1. H-covered GaP(001)-2×2, neutral Mg atom on Ga's site, one H on each dimer, 1.18 nm² cell: RPBE//r2SCAN+rVV10 (remark: r2SCAN+rVV10 missed its lab check) segregation energy from the tenth atomic layer to the second atomic layer (negative if favourable) -0.47 eV, segregation energy from the tenth atomic layer to the fourth atomic layer (negative if favourable) -0.42 eV, segregation energy from the tenth atomic layer to the sixth atomic layer (negative if favourable) -0.02 eV, segregation energy from the tenth atomic layer to the eighth atomic layer (negative if favourable) -0.07 eV